CH3NCH2 adsorbed on Ni/Si-terminated NiSi(010) (axes b < a < c) by rev-vdW-DF2 (remark: this method missed its lab check on binding energies) => harmonic free energy of adsorption at 10 Pa (200 °C) -1.04 eV, harmonic free energy of adsorption at 10 Pa (300 °C) -0.76 eV, harmonic free energy of adsorption at 10 Pa (400 °C) -0.48 eV
Al(CH3)F2* on Mo(321) by RPBE//rev-vdW-DF2 (remark: the same calculation in rev-vdW-DF2 missed its lab check on binding energies) => harmonic free energy of adsorption at 10 Pa (200 °C) -0.25 eV, harmonic free energy of adsorption at 10 Pa (300 °C) 0.01 eV, harmonic free energy of adsorption at 10 Pa (400 °C) 0.28 eV
SiI3OC(CH3)(CHC(CH3)(O)) adsorbed on Si-terminated MnP-type RhSi(011) (axes b < a < c) by optB88-vdW//rev-vdW-DF2 (remark: the same calculation in rev-vdW-DF2 missed its lab check on binding energies; a lower, chelated state may have been missed) => harmonic free energy of adsorption at 10 Pa (200 °C) -1.08 eV, harmonic free energy of adsorption at 10 Pa (300 °C) -0.75 eV, harmonic free energy of adsorption at 10 Pa (400 °C) -0.43 eV
HCN* on Rh(211) by r2SCAN+rVV10//rev-vdW-DF2 (remark: the same calculation in rev-vdW-DF2 missed its lab check on binding energies; the slab's lower magnetic state isn't used) => harmonic free energy of adsorption at 10 Pa (200 °C) -1.29 eV, harmonic free energy of adsorption at 10 Pa (300 °C) -1.03 eV, harmonic free energy of adsorption at 10 Pa (400 °C) -0.77 eV
MoOI3/Mo3Si(110) (Si-terminated) by optB88-vdW//rev-vdW-DF2 (remark: the same calculation in rev-vdW-DF2 missed its lab check on binding energies) => harmonic free energy of adsorption at 10 Pa (200 °C) -2.53 eV, harmonic free energy of adsorption at 10 Pa (300 °C) -2.22 eV, harmonic free energy of adsorption at 10 Pa (400 °C) -1.90 eV
CH4 adsorbed on Si-terminated hexagonal MoSi2(10-11) by rev-vdW-DF2 (remark: this method missed its lab check on binding energies) => harmonic free energy of adsorption at 10 Pa (200 °C) 0.65 eV, harmonic free energy of adsorption at 10 Pa (300 °C) 0.80 eV, harmonic free energy of adsorption at 10 Pa (400 °C) 0.95 eV
CH2NH/Al3Ta(110) (Al-terminated) by optB88-vdW//rev-vdW-DF2 (remark: the same calculation in rev-vdW-DF2 missed its lab check on binding energies) => harmonic free energy of adsorption at 10 Pa (200 °C) -0.23 eV, harmonic free energy of adsorption at 10 Pa (300 °C) 0.05 eV, harmonic free energy of adsorption at 10 Pa (400 °C) 0.32 eV
AlCl3* on Ir(111) by RPBE//rev-vdW-DF2 (remark: the same calculation in rev-vdW-DF2 missed its lab check on binding energies) => harmonic free energy of adsorption at 10 Pa (200 °C) 0.45 eV, harmonic free energy of adsorption at 10 Pa (300 °C) 0.70 eV, harmonic free energy of adsorption at 10 Pa (400 °C) 0.95 eV
TiF3 on Al-terminated γ-TiAl(110) by optB88-vdW//rev-vdW-DF2 (remark: the same calculation in rev-vdW-DF2 missed its lab check on binding energies) => harmonic free energy of adsorption at 10 Pa (200 °C) -1.32 eV, harmonic free energy of adsorption at 10 Pa (300 °C) -1.04 eV, harmonic free energy of adsorption at 10 Pa (400 °C) -0.76 eV
HCHO/NiSi2(111) (Si-terminated) by r2SCAN+rVV10//rev-vdW-DF2 (remark: the same calculation in rev-vdW-DF2 missed its lab check on binding energies) => harmonic free energy of adsorption at 10 Pa (200 °C) -0.31 eV, harmonic free energy of adsorption at 10 Pa (300 °C) -0.05 eV, harmonic free energy of adsorption at 10 Pa (400 °C) 0.20 eV
cyclo[CH2CH2CH2CHCH] adsorbed on Ni(111) by rev-vdW-DF2 (remark: this method missed its lab check on binding energies) => harmonic free energy of adsorption at 10 Pa (200 °C) 0.15 eV, harmonic free energy of adsorption at 10 Pa (300 °C) 0.41 eV, harmonic free energy of adsorption at 10 Pa (400 °C) 0.68 eV
AlH2(Me-amd) adsorbed on Al-terminated RuAl(100), Me-amd: N,N'-dimethylacetamidinate by rev-vdW-DF2 (remark: this method missed its lab check on binding energies) => harmonic free energy of adsorption at 10 Pa (200 °C) -0.88 eV, harmonic free energy of adsorption at 10 Pa (300 °C) -0.56 eV, harmonic free energy of adsorption at 10 Pa (400 °C) -0.24 eV
EtCpH adsorbed on the Co(0001) surface, EtCpH: 1-ethylcyclopentadiene by rev-vdW-DF2 (remark: this method missed its lab check on binding energies) => harmonic free energy of adsorption at 10 Pa (200 °C) -0.39 eV, harmonic free energy of adsorption at 10 Pa (300 °C) -0.10 eV, harmonic free energy of adsorption at 10 Pa (400 °C) 0.19 eV
HCl* on Ru(0001) by r2SCAN+rVV10//rev-vdW-DF2 (remark: the same calculation in rev-vdW-DF2 missed its lab check on binding energies; some starts fell apart, so it may be short-lived) => harmonic free energy of adsorption at 10 Pa (200 °C) 0.49 eV, harmonic free energy of adsorption at 10 Pa (300 °C) 0.69 eV, harmonic free energy of adsorption at 10 Pa (400 °C) 0.88 eV
surface-bound HN(CH3)2 on (210)-oriented HfSi (silicon termination, axial lengths b < c < a) by RPBE//rev-vdW-DF2 (remark: the same calculation in rev-vdW-DF2 missed its lab check on binding energies) => harmonic free energy of adsorption at 10 Pa (200 °C) 0.50 eV, harmonic free energy of adsorption at 10 Pa (300 °C) 0.75 eV, harmonic free energy of adsorption at 10 Pa (400 °C) 1.00 eV
Al(C2H5)2(acac) adsorbed on Al/Sc-terminated Al3Sc(111), acac: acetylacetonate by rev-vdW-DF2 (remark: this method missed its lab check on binding energies) => harmonic free energy of adsorption at 10 Pa (200 °C) 0.06 eV, harmonic free energy of adsorption at 10 Pa (300 °C) 0.39 eV, harmonic free energy of adsorption at 10 Pa (400 °C) 0.72 eV